Calculated properties

coherently strained V on Mo(100), 2 atomic layers thick
functional: r²SCAN+rVV10
remark: the slab's magnetism may be an artefact
work function: 3.62 eV
shortest distance from the first layer to substrate Mo: 2.68 Å
Bader charge per atom of the first layer: 0.31 e
magnitude of the top layer's Hirshfeld spin moment per atom: 2.06 μB
top layer's d-band centre relative to the Fermi level: 1.09 eV

RhSi [P213], free-standing 1.04 nm diameter [111] nanowire, 54 atoms per repeat, as Rh27Si27
functional: r2SCAN meta-GGA
remark: this method missed its lab check on elements' work functions; partly reconstructed from the ideal cut
work function: 4.79 eV

initially bare Al(110), after adsorbing 4.4 N per nm², 0.90 nm² cell
functional: rev-vdW-DF2//r²SCAN+rVV10
remark: a rebuilt layer, which a real surface needn't reach; r2SCAN+rVV10 missed its lab check on level shifts
work function: 3.88 eV
change in work function from the unmodified surface: -0.38 eV

Cu [Fm-3m], free-standing 0.76 nm thick (110) film, 6 atomic layers, with 5.5 H atoms/nm² adsorbed in an ordered layer on the top face
functional: RPBE on rescaled r²SCAN geometries
remark: this method missed its lab check on elements' work functions
work function (mean of the top and bottom faces): 4.49 eV

initially bare Ni(111), after adsorbing 14.4 H per nm², 0.62 nm² cell
functional: RPBE//r²SCAN+rVV10
remark: its electronic state is in doubt; r2SCAN+rVV10 missed its lab check on level shifts
work function: 4.96 eV
change in work function from the unmodified surface: 0.04 eV

an adlayer of atomic I on Co/Si-terminated CoSi(100), 1.17 nm² cell
functional: rev-vdW-DF2
work function (0.9 per nm²): 4.92 eV
mean Bader charge per adsorbate (0.9 per nm²): -0.29 e
work function (1.7 per nm²): 5.05 eV
mean Bader charge per adsorbate (1.7 per nm²): -0.31 e
work function (2.6 per nm²): 5.12 eV
mean Bader charge per adsorbate (2.6 per nm²): -0.29 e

adsorbed CH₃O on the Si-terminated (112) surface of tetragonal WSi₂, 1.24 nm² surface supercell
functional: rev-vdW-DF2
remark: the surface itself rearranges
work function (8.0 per nm²): 3.52 eV
mean Bader charge per adsorbate (8.0 per nm²): -0.82 e
work function (9.6 per nm²): 3.22 eV
mean Bader charge per adsorbate (9.6 per nm²): -0.82 e

coherently strained Al on Pt(100), 1-monolayer film
functional: r²SCAN+rVV10
work function: 4.91 eV
shortest distance from the first layer to substrate Pt: 2.57 Å
Bader charge per atom of the first layer: 1.43 e
magnitude of the top layer's Hirshfeld spin moment per atom: 0.01 μB

CH₃ adsorbed on IrSi(011) with Si termination (axes b < a < c), 1.57 nm² surface supercell
functional: rev-vdW-DF2
work function (10.2 per nm²): 4.19 eV
mean Bader charge per adsorbate (10.2 per nm²): -0.41 e

CH adlayer on the Ru/Si-terminated RuSi(110) surface (CsCl structure), 0.97 nm² surface supercell
functional: rev-vdW-DF2
work function (12.3 per nm²): 3.79 eV
mean Bader charge per adsorbate (12.3 per nm²): -1.17 e

an adlayer of CHC on Al-terminated γ-TiAl(110), 1.37 nm² cell
functional: rev-vdW-DF2
work function (0.7 per nm²): 4.16 eV
mean Bader charge per adsorbate (0.7 per nm²): -2.66 e
work function (2.9 per nm²): 3.88 eV
mean Bader charge per adsorbate (2.9 per nm²): -2.70 e
work function (4.4 per nm²): 3.75 eV
mean Bader charge per adsorbate (4.4 per nm²): -2.69 e

RhAl [Pm-3m], free-standing 0.42 nm thick (110) film, 2 atomic layers
functional: PBEsol on rescaled r²SCAN geometries
remark: this method missed its lab check on elements' work functions
work function: 4.87 eV

cubic Ag [Fm3̄m], isolated [100] wire in vacuum, 0.57 nm in diameter,, periodic cell containing 6 atoms
functional: r2SCAN meta-GGA
remark: this method missed its lab check on elements' work functions; may not be converged in k-points
work function: 3.99 eV

an adlayer of SiCl on Si-terminated ZrSi2(021) (axes c < a < b), 0.92 nm² cell
functional: rev-vdW-DF2
remark: lies above a mixture of thinner and denser layers in rev-vdW-DF2
work function (4.4 per nm²): 5.51 eV
mean Bader charge per adsorbate (4.4 per nm²): -0.22 e

hexagonal VSi₂ [P6₂22], self-supporting film (orientation (0001), thickness 0.42 nm), 2-layer slab
functional: r2SCAN meta-GGA
remark: this method missed its lab check on elements' work functions; magnetic here, unlike the bulk, perhaps spuriously
work function: 4.22 eV

hexagonal Ru [P6₃/mmc], self-supporting film (orientation (101̄0), thickness 0.7 nm), 6-layer slab, Ru-terminated on both sides with an as-cut outer interlayer spacing of 0.78 Å, ordered Cl adlayer on the top surface at 8.7 atoms/nm²
functional: PBEsol on rescaled r²SCAN geometries
remark: this method missed its lab check on elements' work functions
work function (mean of the top and bottom faces): 5.01 eV